Compound & System & Functional & Remark & Result \\
\hline
dissociation of adsorbed SiH2Cl2 into adsorbed SiHCl2 and H on Ni(111) & - & harmonic transition-state theory on rev-vdW-DF2 & this method missed its lab check on barriers; it probably has a faster way to split; no saddle, as the path falls straight to the products; a reactant or product has no intact minimum & log10 of the reverse rate constant in s⁻¹ at 300 °C, per site at unit coverages 9.9 \\
(Sr, Ta) co-doped anatase TiO2 (1 Sr_Ti + 2 Ta_Ti in 8 f.u.) & most stable configuration found, fully relaxed cell, P1 symmetry, ideal anatase axes with a ≤ b & DFT (PBEsol) & the same calculation in r2SCAN+rVV10 missed its lab check; the cell is polar, so this may be a frozen ferroelectric's response & soft phonon frequency for polarization along a 234 cm-1; polar soft-mode frequency ωSM along b 93 cm-1; soft-mode frequency ωs in the c direction 253 cm-1; fraction of the a-axis ionic permittivity due to the soft mode 0.13; proportion of the ionic dielectric response along b arising from the soft phonon 0.17; fraction of the c-axis ionic permittivity due to the soft mode 0.14 \\
amorphous gallium zinc oxide with an atomic Ga:Zn ratio of 1:1 & Ga atom (bonded to 4 O; 3.76 Å from the defect) at an O vacancy holding one H (charge +1; as H on metal; the missing O was bonded to 2 Ga and 1 Zn; nearest metals Zn at 1.9 Å, Ga at 2.1 Å, Ga at 2.2 Å, Ga at 3.2 Å and Zn at 3.2 Å) & LAK on r²SCAN geometries & such values missed their lab check; a learned potential made the glass & ⁷¹Ga quadrupolar coupling constant C_Q -13.8 MHz \\
reaction SiH2(SiH3)-SiH3 + H2F3⁻ (Si-Si cleavage, aqueous, Si cluster model) & with 3 extra explicit water molecules and 1 M etchant, via an associative route & ωB97M-V/C-PCM//B3LYP-D4 & this method missed its lab check & ΔG(separated reactants → reactant complex) at 25 °C 36.0 kJ/mol; G(TS1) − ΣG(isolated reactants) at 25 °C (Si–F bond formation and 2 H transfers) 81.7 kJ/mol; Gibbs free energy of the intermediate (adduct) relative to the separated reactants at 25 °C 73.9 kJ/mol; G_rel of TS2 (Si–Si scission + 2 H transfers, 25 °C, zero at isolated reactants) 107.3 kJ/mol; ΔGPC relative to isolated reactants (T = 25 °C) -53.5 kJ/mol \\